{"compound": "Ni₆Be₃Si₂", "space_group": "R3̄m", "system": "compare: mixture", "method": "PBEsol against the same mixture", "PBEsol energy relative to the mixture of competing phases [meV per atom]": 27}
{"compound": "Li₂ReO₃", "space_group": "P4/mmm", "method": "r²SCAN linear response", "linear-response magnon bandwidth W [meV]": 364, "Curie-Weiss temperature from linear response [K]": -1184, "magnon velocity from linear response [km/s]": 131.0}
{"compound": "MnCoGa", "space_group": "P3m1", "method": "DFT (r2SCAN)", "maximum local moment m_max [Bohr magnetons]": 3.29, "volume magnetization μ0M [T]": 0.33, "absolute spin polarisation at the Fermi level [%]": 62, "energy of the lowest non-ferromagnetic order relative to the ferromagnetic state [meV per magnetic atom]": -17}
{"compound": "Eu2Hf2O7", "space_group": "P-4m2", "method": "DFT-PBEsol", "f → unoccupied band transition energy within Hubbard-I [eV]": 7.7}
{"compound": "Sr2Ca2Al5", "space_group": "P63/mmc", "method": "DFT (r2SCAN)", "ΔHf [eV per atom]": -0.30}
{"compound": "ZrPtPb", "space_group": "F4̄3m", "method": "DFT-PBE", "total magnetic moment per atom [μ_B/atom]": 0.00}
{"compound": "CsAuC₂", "space_group": "P4₂/mmc", "method": "hybrid DFT (HSE06)", "ΔHf [eV per atom]": 0.17}
{"compound": "Bi2CuO2Br3", "space_group": "Cmcm", "method": "DFT (r2SCAN)", "r2SCAN electronic dielectric constant": 5.84}
{"compound": "orthorhombic MgGeN2", "space_group": "Pna21", "method": "DFT (r2SCAN)", "ΔHf [eV per atom]": -0.73}
{"compound": "YCrGeO₅", "space_group": "C2/c", "method": "r²SCAN+U", "maximum local moment m_max [Bohr magnetons]": 2.34, "volume magnetization μ0M [T]": 0.00, "energy of the lowest non-ferromagnetic order relative to the ferromagnetic state [meV per magnetic atom]": -8.7}
{"compound": "Gd₄W₄Os₁₁", "space_group": "R3̄m", "method": "DFT (r2SCAN)", "shear modulus of elasticity [GPa]": 77, "modulus of elasticity [GPa]": 208}
{"compound": "KBaLaI₆", "space_group": "P3̄1c", "method": "hybrid DFT (HSE06)", "calculated band gap [eV]": 4.35}